Formula, System, Method, Remark, C_Q(⁷¹Ga) [MHz], Electric field gradient asymmetry parameter
amorphous InGaZnO4 (cooled at 270 K/ps), "Ga atom (neighbours O at 1.91, 1.93, 2.05, 2.10 and 2.12 Å; H at 1.76 Å; nearest metal Ga at 2.99 Å; 1.76 Å from the defect) at an O vacancy holding one H (charge -1; as H on metal; the missing O was bonded to 2 In and 1 Ga; nearest metals Zn at 1.5 Å, In at 1.9 Å, Zn at 2.1 Å, Zn at 2.6 Å and Ga at 3.0 Å)", DFT-r2SCAN, "such values missed their lab check; a learned potential made the glass; metals trap two of the electrons, and in HSE06 such forms are almost never as stable as charge +1; includes a lasting rearrangement of the glass", 17.1, 0.53